[DFT-HSE06] monoclinic Ca2ScBiO6 [P2_1/c]: theoretical Eg (direct) = 4.097 eV
[HSEsol] tetragonal BaNi2Ga2(100) [I4/mmm], 4.2 Å thick film: theoretical energy gap = 0.00 eV
[DFT-PBEsol] VCrRuGa [F-43m], (110) surface, 4.2 Å film (remark: doubtful): net spin moment = 0.56 Bohr magnetons per atom
[DFT-r2SCAN] SrPtAgGa2 [Cmme], Au substituting for Ag, 1 in 6: ΔE_sub = -0.77 eV